DFT results

PBEsol on HSE06 geometries predicts that Fe on Ga's site next to interstitial Li in wurtzite GaN in P63mc (charge 0, spin 2, about Cs symmetry, nucleus: Ga with 4 N at 1.91 to 1.96 Å, 3.15 Å from the atom with the most spin, mean of 2 alike) (remark: the isotropic part lacks core polarization) has a Fermi contact term for ⁶⁹Ga of 14.3 MHz and a b(⁶⁹Ga) (axial hf term, A∥ = a + 2b) of 1.21 MHz.